When ZnSiN2 (R-3m) (applied [0001]–[11-20] shear of +5.4%) is calculated with DFT-r2SCAN, the hole conductivity effective mass (directional harmonic mean) is 0.655 m0, the E(ε) − E(0) is 5.369 meV atom⁻¹ and the stress in shear is 3.673 GPa. We ran DFT-PBEsol on Rb2AgSbBr6 (Fm-3m) (lattice parameters set to K2AgSbBr6 values) and found that its hole conductivity effective mass (directional harmonic mean) is 0.295 m0. When Hf3ZrO8 (P4/mmm) is calculated with DFT-PBE (remark: doubtful), the hole conductivity effective mass (directional harmonic mean) is 0.725 m0. When ordered Ge0.25Si0.75O2 (Immm) (applied [010]–[001] shear of +3%) is calculated with AM05, the hole conductivity effective mass (directional harmonic mean) is 1.335 m0. When CrSi2 (P6422) (+1.2% uniaxial strain along [0001]) is calculated with DFT-r2SCAN, the hole conductivity effective mass (directional harmonic mean) is 1.171 m0, the E(ε) − E(0) is 2.059 meV atom⁻¹ and the tension-positive uniaxial stress is 4.670 GPa. Experiment gives unstrained CrSi2 (C40, P6222) a hole mass of 5 m_e (density-of-states, approximate). We ran DFT (LDA) on Ga2AlP3 (P3m1) and found that its hole conductivity effective mass (directional harmonic mean) is 0.236 m0. When Ge3Hf3N8 (P-6) is calculated with TPSS, the hole conductivity effective mass (directional harmonic mean) is 1.320 m0. When CdPbSe2 (R-3m) is calculated with WC (remark: doubtful: the gap is so narrow that the bands may be inverted), the hole conductivity effective mass (directional harmonic mean) is 0.404 m0.